First-principles data

Hf4Pt4ZnHg3 (P-1)
functional: r²SCAN
average distance between Hg and its 12 nearest neighbours: 3.000 Å

Pt3Au6ZnHg2 (Cmm2)
functional: r²SCAN
average distance between Hg and its 12 nearest neighbours: 2.914 Å